At the r2SCAN+rVV10 level, a surface O atom (bonded to 2 Al, and to Hf of the adsorbate; 0.2 Å above the adsorbate-free surface's top heavy atom; one of 2 alike) beside reacted HfCl4 (split into Cl3Hf (on Al and O) and Cl (on Al)) on clean surface of Al2O3 in the amorphous phase (at a coverage of 0.90/nm²) (remark: one small patch, and a learned potential made the glass; other products may be lower) shows a shortest bond length O-Al of 1.76 Å, a longest bond length O-Al of 1.89 Å and a bond length O-Hf (to the adsorbate) of 2.12 Å.